Relaxed structures from a DFT study of interstitial In near the interface of amorphous HfO2 on amorphous In3GaZn2O8

They can include metastable forms and reference structures, such as a clean host or a free molecule. Learned potentials proposed many of the starting structures, and made any amorphous part.

A periodic cell (Ga10Hf40In31O160Zn20, charge +1), relaxed in r2SCAN:
261
Lattice="11 0 0 0 11 0 0 0 26.6804" pbc="T T T"
O 4.345 5.717 0.326
In 1.724 9.245 0.275
O 5.063 10.988 0.518
Ga 0.837 4.071 0.74
O 3.471 8.242 0.726
In 9.619 1.823 0.946
O 10.508 5.379 0.903
Zn 5.052 1.862 1.069
O 0.407 7.767 1.126
O 6.983 5.289 1.426
Zn 6.907 7.386 1.423
O 7.426 9.627 1.474
O 8.857 7.326 1.586
In 9.628 9.374 1.795
O 0.569 2.607 1.906
O 0.714 10.184 1.926
In 1.854 0.94 2.043
O 1.933 5.025 1.999
In 4.848 9.49 1.964
In 3.651 6.48 2.102
Zn 7.223 0.396 2.254
In 8.872 5.249 2.312
O 3.554 2.15 2.399
Ga 0.73 6.441 2.406
O 9.241 0.389 2.47
O 6.395 2.248 2.507
Zn 5.918 4.1 2.465
O 9.121 3.184 2.733
O 5.377 7.592 2.751
O 3.133 10.395 2.965
Zn 3.013 3.772 3.309
O 2.12 7.305 3.307
O 4.579 5.001 3.471
O 5.799 10.685 3.529
O 10.512 5.874 3.662
Zn 4.288 0.87 3.791
In 1.566 9.215 3.75
Zn 7.75 2.395 3.937
In 10.969 3.407 3.943
O 10.284 9.067 3.889
O 0.704 1.279 4.213
O 7.884 5.619 4.199
In 9.971 0.112 4.507
In 5.76 6.573 4.636
In 9.239 7.357 4.657
O 1.843 3.854 4.833
O 8.029 0.672 4.923
O 7.277 8.071 4.886
In 6.646 9.93 5.31
O 3.535 1.392 5.432
O 7.042 3.067 5.634
O 9.771 3.637 5.613
O 3.868 6.894 5.735
Ga 8.063 4.633 5.8
O 1.882 9.18 5.811
In 1.561 1.368 6.171
In 2.608 5.256 6.194
O 6.281 5.446 6.295
O 4.749 9.717 6.351
O 10.733 0.094 6.495
O 9.888 8 6.516
Ga 3.402 8.44 6.604
Ga 4.251 0.439 6.848
Zn 5.467 3.552 6.803
In 7.637 1.428 6.93
Zn 0.324 9.207 6.957
O 7.496 10.353 7.167
O 5.575 1.564 7.4
O 8.794 5.381 7.359
O 0.997 5.586 7.411
O 3.789 4.168 7.461
In 10.54 4.037 7.614
O 2.706 0.412 7.822
O 0.843 2.357 7.898
Ga 9.117 7.12 7.888
O 9.059 2.339 8.084
Zn 6.405 6.061 8.062
O 2.96 8.103 8.413
In 10.343 0.592 8.524
O 6.343 4.075 8.746
O 7.505 7.604 8.685
O 0.553 9.757 8.85
Zn 1.386 6.705 8.956
In 7.02 9.775 9.07
O 10.377 7.065 9.229
Zn 2.127 2.046 9.332
Zn 5.405 1.315 9.416
In 2.647 9.983 9.438
In 4.324 4.452 9.494
O 4.872 10.398 9.577
O 7.261 1.041 9.669
In 7.99 3.374 9.713
O 10.003 4.335 9.721
O 5.29 6.409 9.663
O 9.097 10.018 9.691
O 4.002 2.461 9.883
O 2.672 5.64 10.167
Ga 10.545 8.814 10.253
O 10.477 1.192 10.472
In 3.719 7.386 10.602
O 2.28 0.547 10.728
O 1.268 7.869 10.738
Ga 9.812 5.974 10.752
In 6.965 7.119 10.851
O 1.672 3.051 11.119
O 6.563 9.106 11.078
In 8.571 0.506 11.223
O 8.002 5.365 11.194
O 9.167 7.715 11.299
In 10.629 3.102 11.414
O 8.529 2.682 11.59
O 3.45 9.157 11.576
Ga 5.083 10.133 11.572
Zn 0.742 0.434 11.886
In 3.542 1.94 11.933
O 4.028 4.06 12.119
In 2.045 4.858 12.066
O 10.867 5.268 12.148
O 10.854 9.708 12.072
O 5.376 0.884 12.228
O 5.233 6.812 12.394
In 1.378 8.348 12.783
O 8.015 10.537 12.996
O 10.712 1.685 13.091
In 9.137 8.763 13.1
Ga 4.979 5.157 13.183
Zn 7.992 5.394 13.156
O 2.512 0.965 13.532
O 2.206 6.457 13.46
O 5.213 9.827 13.631
In 8.506 2.434 13.752
O 6.507 4.331 13.766
O 7.707 7.334 13.882
O 10.667 7.554 13.93
Zn 5.835 7.994 13.881
O 1.216 3.902 13.98
Hf 6.404 0.408 14.219
Zn 3.386 10.375 14.314
O 9.293 4.495 14.353
Hf 0.123 5.63 14.381
Hf 1.077 2.008 14.625
O 2.306 8.748 14.682
O 5.203 1.995 15.049
O 4.331 5.312 14.954
Hf 3.133 6.957 15.372
O 0.631 10.872 15.38
O 8.043 0.181 15.543
Zn 9.883 0.326 15.632
Zn 8.33 6.809 15.635
O 4.935 7.96 15.637
O 10.302 2.319 15.701
Hf 5.809 3.93 15.718
O 1.524 5.853 15.965
O 2.393 2.364 16.198
O 10.012 5.953 16.227
O 5.778 10.827 16.189
O 3.158 10.722 16.293
O 7.47 2.793 16.402
O 7.027 5.431 16.383
Hf 9.248 3.921 16.503
Hf 1.5 9.682 16.741
Hf 4.309 1.286 16.795
O 7.646 8.028 16.991
Hf 5.78 8.977 17.162
O 4.65 3.463 17.305
O 2.541 7.846 17.311
Hf 7.699 0.956 17.392
O 10.802 8.291 17.403
O 0.089 4.086 17.599
O 9.527 10.714 17.631
Hf 0.638 6.427 17.723
Hf 1.99 3.317 17.883
O 5.874 1.297 18.319
O 9.194 2.062 18.322
O 8.618 4.654 18.255
Hf 9.039 8.828 18.344
Hf 7.046 6.041 18.35
O 5.335 7.4 18.407
O 4.491 9.878 18.545
O 7.231 10.069 18.528
O 1.313 10.659 18.495
O 3.342 1.925 18.668
O 2.163 5.166 18.736
O 0.871 2.128 19.114
Hf 10.482 0.571 19.274
O 5.972 4.833 19.35
Hf 5.21 3.022 19.443
Hf 3.628 8.134 19.402
Hf 10.045 3.663 19.481
O 10.67 5.853 19.525
O 8.352 7.2 19.46
O 1.488 7.701 19.736
O 10.002 9.51 19.996
Hf 2.506 0.673 20.085
Hf 5.88 10.69 20.053
O 6.807 2.442 20.488
O 4.504 1.033 20.723
Hf 1.528 5.76 20.666
O 3.632 6.553 20.661
O 2.722 9.697 20.739
O 9.827 1.93 20.75
O 8.711 4.496 20.758
O 5.086 9.017 20.925
O 0.649 0.175 21.018
O 4.281 3.688 21.147
O 0.49 3.978 21.056
Hf 9.286 6.348 21.158
Hf 0.709 9.066 21.201
O 7.319 10.661 21.394
O 2.299 1.921 21.714
O 0.098 6.975 21.882
Hf 7.472 3.462 21.997
Hf 0.327 2.129 22.118
O 8.015 7.616 22.079
Hf 4.402 5.488 22.238
O 6.416 5.191 22.389
O 2.26 5.633 22.552
Hf 3.899 9.127 22.609
Hf 4.144 2.139 22.66
Hf 8.204 9.529 22.67
O 1.956 8.556 22.824
O 10.221 9.396 22.793
O 4.192 0.025 23.117
O 8.87 5.385 23.094
O 6.182 2.343 23.253
O 8.886 2.613 23.287
O 4.798 7.36 23.282
O 4.031 4.039 23.627
O 0.611 0.66 23.739
O 0.441 3.24 23.829
Hf 7.264 6.582 23.811
Hf 1.349 6.86 23.846
O 7.281 8.64 24.267
O 8.616 10.918 24.258
Hf 9.724 4.192 24.549
O 3.213 1.826 24.563
Hf 7.514 1.696 24.693
Hf 10.506 10.234 24.699
O 6.13 0.173 24.925
O 10.93 5.896 24.91
O 3.741 9.186 24.859
O 5.756 5.778 24.993
O 2.8 6.29 25.061
O 0.587 8.491 25.244
Hf 4.123 0.107 25.27
Hf 1.179 1.871 25.294
O 8.051 3.496 25.51
O 8.398 6.256 25.506
Hf 3.864 4.29 25.599
Hf 4.485 7.365 25.596
Hf 7.282 9.876 26.082
O 10.84 0.544 26.213
O 10.601 3.106 26.197
O 9.29 9.136 26.217
O 5.305 3.115 26.328
O 2.173 3.495 26.288
Zn 6.758 4.676 26.305
Hf 10.031 7.102 26.356
O 2.382 0.3 26.515
O 6.041 8.274 26.554
O 7.919 0.946 26.651

A periodic cell (Ga10Hf40In31O160Zn20, charge +1), relaxed in r2SCAN:
261
Lattice="11 0 0 0 11 0 0 0 26.6804" pbc="T T T"
O 4.36 5.736 0.323
In 1.718 9.245 0.262
O 5.059 0.019 0.505
Ga 0.838 4.082 0.736
O 3.471 8.259 0.709
In 9.63 1.835 0.943
O 10.499 5.388 0.906
Zn 5.038 1.885 1.056
O 0.405 7.78 1.128
O 6.998 5.311 1.415
Zn 6.905 7.396 1.405
O 7.404 9.648 1.465
O 8.853 7.344 1.591
In 9.598 9.392 1.782
In 1.865 0.951 1.948
O 0.574 2.613 1.913
In 4.848 9.51 1.933
O 0.678 10.216 1.891
O 1.936 5.064 1.959
In 3.634 6.512 2.083
Zn 7.196 0.434 2.209
In 8.873 5.261 2.324
O 3.544 2.166 2.386
Zn 5.887 4.131 2.405
Ga 0.719 6.45 2.407
O 9.21 0.407 2.463
O 6.396 2.286 2.473
O 9.123 3.196 2.749
O 5.366 7.615 2.73
O 3.104 10.408 2.909
Zn 2.994 3.802 3.262
O 2.1 7.338 3.302
O 4.571 5.022 3.443
O 5.759 10.726 3.503
O 10.499 5.904 3.664
In 1.513 9.252 3.688
Zn 4.218 0.87 3.784
Zn 7.707 2.445 3.92
O 10.247 9.086 3.885
In 10.945 3.384 3.977
O 7.885 5.626 4.222
O 0.624 1.282 4.269
In 9.896 0.117 4.495
In 5.738 6.599 4.599
In 9.215 7.373 4.638
O 1.805 3.955 4.744
O 7.264 8.107 4.829
O 7.959 0.703 4.903
In 6.595 9.941 5.27
O 3.428 1.35 5.426
O 6.991 3.117 5.624
O 9.741 3.661 5.651
O 3.794 6.916 5.658
Ga 8.04 4.664 5.842
O 1.801 9.327 5.757
In 2.518 5.3 6.143
In 1.473 1.131 6.207
O 6.276 5.567 6.296
O 4.698 9.71 6.302
O 10.58 0.019 6.519
O 9.872 7.878 6.546
Ga 3.307 8.47 6.499
Zn 5.413 3.629 6.727
Ga 4.202 0.424 6.815
In 7.564 1.431 6.879
Zn 0.255 9.158 6.963
O 7.402 10.357 7.16
O 5.508 1.575 7.373
O 3.705 4.17 7.379
O 8.738 5.264 7.501
O 0.973 5.504 7.485
In 10.528 3.962 7.657
O 2.702 0.344 7.867
O 0.747 2.22 7.911
Ga 9.095 7.025 7.936
O 8.951 2.305 8.096
Zn 6.259 6.169 8.086
O 2.815 8.07 8.243
In 10.241 0.558 8.559
O 6.212 4.167 8.57
O 7.494 7.573 8.736
O 0.484 9.753 8.852
Zn 1.449 6.698 8.97
In 6.976 9.722 9.063
Zn 5.3 1.269 9.325
Zn 2.098 1.951 9.275
O 10.37 6.983 9.278
In 4.236 4.471 9.388
In 2.613 9.796 9.466
In 7.894 3.506 9.562
O 4.812 10.375 9.634
O 7.147 0.933 9.743
O 9.057 9.97 9.694
O 9.933 4.202 9.829
O 5.246 6.428 9.8
O 3.94 2.459 9.908
O 2.646 5.597 10.241
Ga 10.506 8.759 10.245
O 10.259 1.243 10.528
O 2.191 0.451 10.675
O 1.301 7.935 10.694
Ga 9.803 5.929 10.803
In 7 7.096 10.967
O 1.563 2.983 11.11
In 3.743 7.184 11.079
O 6.578 9.113 11.111
In 8.477 0.413 11.235
O 8.017 5.294 11.224
O 9.151 7.678 11.345
In 10.513 3.04 11.613
O 3.455 9.141 11.624
Ga 5.081 10.113 11.574
In 6.246 2.878 11.742
Zn 0.656 0.353 11.785
In 3.284 1.868 11.914
In 1.996 4.753 12.129
O 10.819 9.652 12.066
O 4.043 3.965 12.219
O 10.825 5.201 12.194
O 5.354 0.981 12.285
O 8.45 2.484 12.509
O 5.4 6.777 12.521
In 1.418 8.333 12.769
Zn 8.133 4.502 13.005
O 8.013 10.597 13.038
O 10.913 1.536 13.108
O 2.679 6.542 13.166
In 9.202 8.77 13.162
Ga 4.843 5.203 13.319
O 2.572 0.93 13.599
O 5.194 9.853 13.603
O 6.335 4.099 13.671
O 10.8 7.472 13.866
O 1.217 3.917 13.976
Zn 5.91 8.062 13.967
O 7.754 7.668 14.066
Zn 9.262 1.548 14.166
Hf 6.386 0.371 14.284
Zn 3.393 10.348 14.368
O 9.174 4.771 14.515
Hf 0.054 5.572 14.454
O 2.264 8.748 14.694
Hf 1.109 1.877 14.796
O 5.262 1.93 15.101
O 4.37 5.338 15.089
O 8.121 0.564 15.339
Hf 3.184 7.042 15.437
O 0.608 0.024 15.512
O 10.324 2.534 15.563
Zn 8.35 6.723 15.584
O 4.963 8.01 15.666
Hf 5.842 3.895 15.78
O 1.553 5.922 15.888
O 2.48 2.371 16.234
O 5.92 10.731 16.167
O 10.072 6.001 16.343
O 3.212 10.686 16.318
O 7.506 2.839 16.395
O 7.026 5.424 16.389
Hf 9.24 3.952 16.509
Hf 1.409 9.761 16.723
Hf 4.374 1.212 16.861
O 7.687 7.94 17.055
Hf 5.862 8.936 17.234
Hf 7.866 0.937 17.3
O 4.707 3.422 17.334
O 2.598 7.834 17.331
O 10.873 8.319 17.404
O 0.162 4.089 17.602
Hf 0.7 6.441 17.712
O 9.525 10.692 17.67
Hf 2.049 3.322 17.919
O 9.284 2.096 18.25
O 5.997 1.282 18.291
O 8.648 4.666 18.296
Hf 9.088 8.816 18.343
Hf 7.1 6.04 18.367
O 5.349 7.382 18.438
O 4.547 9.906 18.545
O 7.273 10.031 18.52
O 1.348 10.676 18.517
O 3.41 1.89 18.674
O 2.226 5.179 18.738
O 0.938 2.133 19.134
Hf 10.523 0.566 19.248
Hf 5.283 3.001 19.449
O 6.011 4.823 19.357
Hf 3.641 8.155 19.387
Hf 10.101 3.675 19.468
O 10.719 5.867 19.522
O 8.38 7.198 19.5
O 1.52 7.715 19.741
O 10.049 9.492 20.005
Hf 5.955 10.716 20.044
Hf 2.547 0.675 20.099
O 6.871 2.434 20.498
O 4.563 1.047 20.725
O 9.866 1.935 20.716
Hf 1.565 5.775 20.662
O 3.659 6.587 20.669
O 2.762 9.702 20.742
O 8.779 4.491 20.781
O 5.141 9.055 20.928
O 0.68 0.181 21.02
O 0.539 3.984 21.049
O 4.324 3.691 21.139
Hf 9.323 6.353 21.16
Hf 0.74 9.076 21.203
O 7.395 10.684 21.38
O 2.335 1.926 21.718
O 0.132 6.98 21.892
Hf 7.511 3.481 21.999
Hf 0.356 2.134 22.095
O 8.053 7.621 22.093
Hf 4.431 5.493 22.224
O 6.443 5.206 22.38
O 2.291 5.64 22.55
Hf 3.94 9.136 22.594
Hf 4.179 2.153 22.655
Hf 8.238 9.534 22.663
O 1.992 8.56 22.825
O 10.251 9.403 22.799
O 4.215 0.037 23.11
O 8.882 5.389 23.106
O 6.213 2.359 23.255
O 8.917 2.615 23.282
O 4.833 7.365 23.279
O 4.057 4.051 23.622
O 0.63 0.669 23.729
O 0.463 3.25 23.817
Hf 7.275 6.597 23.805
Hf 1.365 6.869 23.833
O 7.291 8.658 24.26
O 8.635 10.925 24.256
Hf 9.748 4.199 24.54
O 3.233 1.841 24.561
Hf 7.54 1.706 24.685
Hf 10.525 10.251 24.695
O 3.765 9.196 24.847
O 6.147 0.189 24.919
O 10.944 5.907 24.911
O 5.769 5.785 24.989
O 2.814 6.296 25.057
O 0.595 8.5 25.238
Hf 4.138 0.117 25.253
Hf 1.194 1.893 25.273
O 8.074 3.506 25.503
O 8.4 6.282 25.509
Hf 3.873 4.309 25.592
Hf 4.499 7.374 25.578
Hf 7.293 9.885 26.063
O 10.852 0.572 26.203
O 10.62 3.122 26.194
O 9.301 9.151 26.218
O 5.318 3.148 26.334
O 2.189 3.499 26.295
Zn 6.784 4.692 26.29
Hf 10.037 7.109 26.354
O 2.386 0.301 26.496
O 6.044 8.292 26.543
O 7.93 0.958 26.648

A periodic cell (Ga10Hf40In31O160Zn20, charge +3), relaxed in HSE06:
261
Lattice="11 0 0 0 11 0 0 0 26.6804" pbc="T T T"
O 4.337 5.778 0.33
In 1.711 9.251 0.286
O 5.05 0.015 0.537
O 3.471 8.286 0.725
Ga 0.82 4.076 0.75
In 9.63 1.823 0.949
O 10.497 5.389 0.906
Zn 5.039 1.882 1.095
O 0.408 7.775 1.119
O 7.005 5.311 1.423
Zn 6.897 7.4 1.428
O 7.434 9.655 1.473
O 8.855 7.354 1.581
In 9.618 9.395 1.794
O 0.58 2.592 1.905
O 0.698 10.198 1.926
In 1.87 0.938 1.98
O 1.927 5.056 1.974
In 4.827 9.517 1.973
In 3.645 6.52 2.104
Zn 7.199 0.404 2.269
In 8.878 5.266 2.32
O 3.538 2.151 2.425
Zn 5.916 4.126 2.435
Ga 0.723 6.454 2.407
O 9.228 0.408 2.471
O 6.409 2.27 2.502
O 9.147 3.207 2.741
O 5.364 7.626 2.765
O 3.102 10.403 2.958
Zn 2.998 3.813 3.266
O 2.11 7.335 3.29
O 4.58 5.031 3.444
O 5.764 10.697 3.554
O 10.487 5.929 3.655
In 1.544 9.227 3.739
Zn 4.228 0.868 3.816
Zn 7.759 2.405 3.919
O 10.261 9.087 3.897
In 10.966 3.377 3.96
O 7.882 5.636 4.207
O 0.649 1.292 4.274
In 9.941 0.117 4.494
In 5.734 6.574 4.637
In 9.21 7.379 4.639
O 1.82 3.922 4.776
O 8.006 0.656 4.922
O 7.248 8.069 4.927
In 6.615 9.925 5.312
O 3.464 1.329 5.477
O 7.027 3.07 5.616
O 9.748 3.622 5.615
Ga 8.052 4.631 5.785
O 3.82 6.867 5.754
O 1.857 9.198 5.809
In 1.51 1.237 6.205
In 2.556 5.231 6.192
O 6.266 5.437 6.283
O 4.731 9.687 6.381
O 10.671 0.04 6.508
O 9.879 7.917 6.526
Ga 3.366 8.424 6.592
Zn 5.446 3.556 6.771
Ga 4.233 0.405 6.868
In 7.617 1.447 6.879
Zn 0.274 9.174 6.936
O 7.429 10.386 7.194
O 5.558 1.558 7.376
O 3.771 4.165 7.443
O 8.76 5.302 7.395
O 0.965 5.468 7.461
In 10.48 3.944 7.617
O 2.704 0.357 7.877
O 0.789 2.268 7.911
Ga 9.13 7.024 7.89
O 9.01 2.279 8.102
Zn 6.406 5.992 8.066
O 2.91 8.083 8.414
In 10.273 0.564 8.521
O 7.516 7.526 8.695
O 6.316 4.069 8.801
O 0.468 9.731 8.866
Zn 1.368 6.64 8.954
In 6.989 9.617 9.015
Zn 2.12 1.991 9.304
O 10.37 6.987 9.261
Zn 5.404 1.311 9.353
In 2.578 9.918 9.449
In 4.288 4.428 9.452
O 4.965 10.39 9.553
O 5.248 6.398 9.656
O 9 10.014 9.69
In 7.925 3.328 9.829
O 9.896 4.229 9.777
O 7.223 1.323 9.879
O 3.975 2.438 9.874
O 2.651 5.602 10.196
Ga 10.487 8.767 10.237
O 10.376 1.175 10.488
In 3.681 7.346 10.596
O 2.251 0.488 10.734
O 1.271 7.897 10.749
Ga 9.767 5.905 10.77
In 6.907 7.03 10.857
O 1.638 3.002 11.117
O 6.582 9.036 11.074
In 8.51 0.461 11.22
O 7.958 5.285 11.22
O 9.116 7.649 11.27
In 10.616 3.05 11.419
O 3.503 9.136 11.515
Ga 5.112 10.089 11.495
Zn 0.679 0.358 11.812
In 3.522 1.902 11.884
O 8.533 2.583 11.973
In 2.027 4.798 12.076
O 10.761 9.658 12.052
O 3.985 3.992 12.152
O 10.84 5.205 12.15
O 5.349 0.818 12.256
O 5.23 6.729 12.405
In 1.287 8.289 12.789
In 9.059 8.702 13.042
O 7.956 10.527 12.989
O 10.826 1.594 13.127
Ga 4.975 5.07 13.181
Zn 7.959 5.28 13.179
O 2.621 0.974 13.547
O 2.129 6.409 13.465
O 5.224 9.76 13.67
O 6.484 4.209 13.78
O 7.692 7.281 13.871
O 10.601 7.521 13.905
Zn 5.811 7.905 13.905
In 9.021 2.385 13.962
O 1.213 3.867 13.989
Hf 6.319 0.366 14.121
Zn 3.385 10.314 14.284
O 9.292 4.464 14.399
Hf 0.147 5.622 14.392
Hf 1.235 1.969 14.642
O 2.29 8.719 14.622
O 4.34 5.32 14.936
O 8.171 0.806 15.149
O 5.258 1.964 15.084
Hf 3.121 6.95 15.36
O 0.727 10.892 15.392
Zn 8.328 6.83 15.645
Zn 9.982 0.32 15.733
O 10.361 2.354 15.665
O 4.912 7.953 15.66
Hf 5.817 3.976 15.752
O 1.524 5.852 15.976
O 2.446 2.337 16.235
O 10.024 5.979 16.219
O 6.078 10.812 16.15
O 3.293 10.67 16.263
O 7.518 2.912 16.36
O 6.981 5.506 16.409
Hf 9.294 3.997 16.584
Hf 4.331 1.304 16.816
Hf 1.569 9.685 16.769
O 7.654 8.088 16.961
Hf 5.774 8.998 17.165
Hf 7.685 1.04 17.287
O 4.633 3.469 17.296
O 2.533 7.848 17.27
O 10.823 8.348 17.398
O 9.428 10.758 17.51
O 0.118 4.103 17.615
Hf 0.679 6.489 17.75
Hf 2.023 3.351 17.907
O 5.922 1.353 18.267
O 9.202 2.11 18.261
O 8.632 4.722 18.276
Hf 9.022 8.855 18.344
Hf 7.035 6.084 18.378
O 5.371 7.448 18.442
O 4.513 9.922 18.53
O 7.242 10.102 18.541
O 1.315 10.713 18.453
O 3.369 1.941 18.671
O 2.181 5.191 18.744
O 0.897 2.158 19.108
Hf 10.481 0.615 19.245
O 5.969 4.847 19.328
Hf 5.221 3.04 19.477
Hf 10.072 3.703 19.51
O 10.693 5.886 19.523
O 8.372 7.247 19.456
Hf 3.679 8.17 19.476
O 1.522 7.73 19.718
O 10.023 9.601 19.928
Hf 2.513 0.713 20.099
Hf 5.903 10.713 20.061
O 6.817 2.466 20.492
O 4.519 1.061 20.712
O 9.848 1.956 20.709
Hf 1.543 5.795 20.682
O 3.643 6.57 20.683
O 2.718 9.737 20.736
O 8.714 4.52 20.753
O 5.07 9.045 20.92
O 0.647 0.212 20.982
O 0.497 4.007 21.053
O 4.302 3.714 21.171
Hf 9.296 6.367 21.176
Hf 0.713 9.103 21.198
O 7.311 10.663 21.411
O 2.303 1.944 21.72
O 0.112 7.013 21.861
Hf 7.473 3.495 22.013
Hf 0.327 2.146 22.125
O 8.029 7.63 22.083
Hf 4.4 5.513 22.29
O 6.417 5.221 22.399
O 2.257 5.662 22.561
Hf 3.895 9.161 22.641
Hf 4.153 2.164 22.684
Hf 8.207 9.54 22.684
O 1.955 8.588 22.81
O 10.226 9.425 22.765
O 4.207 0.057 23.124
O 8.877 5.397 23.078
O 6.193 2.363 23.252
O 8.898 2.634 23.268
O 4.796 7.396 23.28
O 0.606 0.686 23.722
O 4.033 4.053 23.654
O 0.436 3.258 23.828
Hf 7.274 6.597 23.821
Hf 1.352 6.894 23.862
O 8.628 10.923 24.249
O 7.298 8.647 24.273
O 3.211 1.832 24.574
Hf 9.72 4.221 24.56
Hf 7.537 1.7 24.68
Hf 10.519 10.253 24.696
O 3.746 9.215 24.847
O 6.139 0.196 24.943
O 10.936 5.923 24.909
O 5.754 5.816 24.995
O 2.811 6.323 25.056
O 0.601 8.519 25.24
Hf 4.13 0.128 25.287
Hf 1.177 1.9 25.283
O 8.03 3.513 25.471
O 8.419 6.239 25.49
Hf 3.842 4.342 25.626
Hf 4.495 7.404 25.609
Hf 7.301 9.897 26.088
O 10.852 0.562 26.194
O 10.586 3.118 26.2
O 9.306 9.152 26.214
O 2.154 3.517 26.285
Zn 6.753 4.687 26.303
O 5.262 3.189 26.399
Hf 10.026 7.114 26.371
O 2.379 0.302 26.522
O 7.95 0.965 26.628
O 6.049 8.307 26.555
